Computed values

Within r2SCAN meta-GGA, the (100) face of Ti₂In₅ (space group P4/mbm) (half a plane of In termination above In and Ti) is found to have a surface energy γ of 1.0 J/m2. The (213̄0) face of wurtzite copper hydride (CuH termination above CuH) was studied in r2SCAN meta-GGA, where its surface energy γ equals 0.5 J/m2.